First-principles data

r²SCAN run on TiN (titanium nitride) (space group Fm3̄m), vacancy-assisted Ru migration, on Ti's site, paired with a vacancy of Ti (remark: this method missed its lab check) finished: diffusion activation energy at constant vacancy concentration = 3.34 eV
HSE run on c-indium(III) oxide, point defect Mg_In, charge +1, spin 1, on the In site with 6 O at a mean 2.19 Å, about C1 symmetry, nucleus: O with 1 Mg at 2.08 Å and 3 In at 2.19 to 2.32 Å, 3.39 Å from the atom with the most spin (remark: a lower, rearranged state exists) finished: ¹⁷O isotropic hyperfine coupling constant = -18.2 MHz, ¹⁷O anisotropic hfi parameter (A∥ − a)/2 = -18.7 MHz, CQ(¹⁷O) = -3.15 MHz, EFG asymmetry parameter η = 0.58, net unpaired spin inside the atomic Voronoi polyhedron = 0.227 electrons, Ns↑ − Ns↓ in the atom's PAW sphere = 0.006 electrons
rev-vdW-DF2//PBE0-D3(BJ) run on the gas-phase reaction RuF4 → RuF3 + F (remark: not checked against measurements) finished: molar reaction enthalpy at 298 K = 403.7 kJ/mol
r²SCAN run on low-density amorphous InGaZnO₄ (5.24 g/cm³), O atom (bonded to 1 In and 2 Ga; 2.60 Å from the defect) at an O vacancy (charge 0; the missing O was bonded to 2 Ga and 1 Zn; nearest metals Ga at 1.6 Å, Ga at 1.7 Å, Zn at 2.6 Å, Ga at 3.3 Å and Zn at 3.5 Å) (remark: not checked against measurements; a learned potential made the glass; with the core hole its sign may differ) finished: initial-state ΔBE(O 1s) vs. the O mean in the defect-free film = 0.31 eV, O 1s binding energy shift in the initial-state approximation, relative to the same atom without the defect = -0.01 eV
r2SCAN (VASP) run on Ge (germanium) (space group Fd3̄m), substitutional Te on the Ge site at the (111) intrinsic stacking fault, charge 0 (remark: the charge may not stay on the guest) finished: Q_Bader(Te), site nearest the fault plane = -0.2 e, d_min(Te–Ge) at the site closest to the fault plane = 2.751 angstrom, distance of the Te atom from its nominal position when occupying the site nearest the fault plane = 0.02 angstrom, QTAIM charge of Te at a site remote from the fault = -0.2 e, shortest Te–Ge bond length far from the fault = 2.748 angstrom, Te off-site displacement (far from the fault plane) = 0.01 angstrom
LAK run on hcp Mg (space group P63/mmc) (remark: not checked against measurements) finished: specific Sharvin conductance, (0001) plane = 0.680 ×10¹⁵ S/m², specific Sharvin conductance, (101̄0) plane = 0.638 ×10¹⁵ S/m², specific Sharvin conductance, (112̄0) plane = 0.650 ×10¹⁵ S/m², specific Sharvin conductance, (101̄1) plane = 0.667 ×10¹⁵ S/m², ballistic conductance per area, mean over all planes = 0.676 ×10¹⁵ S/m²
HSE06-D3//r2SCAN+rVV10 run on SiHCl₃ on the (0001) face of low-quartz SiO₂ bearing 9.7 geminal silanol groups per nm², coverage 0.70 per nm², intact (remark: the same calculation in r2SCAN+rVV10 missed its lab check) finished: electronic adsorption energy ΔE_ads, exothermic negative = -0.40 eV
RPBE + a wind-force scattering model run on HfSi₂ (hafnium disilicide) (space group Cmcm), vacancy-mediated Hf self-diffusion jump, 3.64 Å jump with fractional vector 0, 0, -1 (remark: the same calculation in r2SCAN missed its lab check; another atom leaves its site on the way; its sign is often wrong in transition metals) finished: electron-wind parameter K = ρZ_wind for I ∥ jump vector, counted negative when the wind drives the atom along the electron flow = -78 micro-ohm cm
r2SCAN+rVV10 run on wurtzite-phase AlN(0001) layer between two molybdenum (111) contacts held at the same potential, 8 cation planes thick, bcc Mo strained to fit the film, abrupt single-domain model, at the interface that the polarization points away from (remark: not checked against measurements; an electrode reconstructed) finished: interface distance d from the film's terminal cations to the electrode's first atomic layer = 2.34 angstrom, buckling Δz of the first electrode plane = 0.22 angstrom, σ_Bader (electrode half next to the interface) = 3.84 e/nm², average net Bader charge of the outermost N in the film = -2.16 e, largest outward offset of the film's N from its terminal cation layer = 0.65 angstrom
GGA-PBEsol run on wurtzite Al0.75Sc0.25N with In on 16.7% of the cation sites, stress-free, one quasi-random Al28Sc12In8N48 cell, single domain (remark: not checked against measurements) finished: C11 = 282 GPa, C12 = 135 GPa, C13 = 120 GPa, C33 = 228 GPa, C44 = 82 GPa
HSE06 on r2SCAN+rVV10 geometries run on Y-doped wurtzite GaN with Y on 33.3% of cation sites, (0001) film at +3% biaxial strain, one quasi-random Ga32Y16N48 cell (remark: this method missed its lab check) finished: calculated electronic band gap (counting any defect levels) = 2.66 eV
HSE06 on r2SCAN geometries run on non-crystalline In-Ga oxide of metal composition In:Ga = 2:1, Ga atom (bonded to 4 O; 3.17 Å from the defect) at an O vacancy holding one H (charge -1; as H on metal; the missing O was bonded to 2 In and 1 Ga; nearest metals In at 1.8 Å, In at 2.2 Å, Ga at 2.9 Å, Ga at 3.2 Å and Ga at 3.2 Å) (remark: such values missed their lab check; a learned potential made the glass; it may ionize in a larger cell; metals trap two of the electrons, and in HSE06 such forms are almost never as stable as charge +1) finished: ⁷¹Ga NMR quadrupolar coupling parameter C_Q = 28.0 MHz